Computed values

Formula	Case	Theory	Remark	Result
methylated amorphous SiO2 with 2.8 Si-CH3/nm² and 1.4 OH/nm² (model of SiOCH)	1,3-diisopropylimidazol-2-ylidene adsorbed, slab cell with a surface area of 1.45 nm²	ωB97M-V//r²SCAN+rVV10	not checked against measurements; one patch of a glass that a learned potential made; the slab may have a lower form	molecular adsorption energy (negative if bound) -0.96 eV
amorphous InGaZnO4 of low density (4.75 g/cm³)	O atom (bonded to 2 In and 1 Ga; 3.42 Å from the defect) at an O vacancy (charge 0; the missing O was bonded to 1 In, 2 Ga and 1 Zn; nearest metals Ga at 1.6 Å, In at 2.1 Å, Ga at 2.2 Å, Zn at 2.5 Å and Ga at 2.9 Å)	DFT-r2SCAN	such values missed their lab check; a learned potential made the glass	C_Q(¹⁷O) 6.24 MHz; asymmetry η_Q of the quadrupole coupling tensor 0.31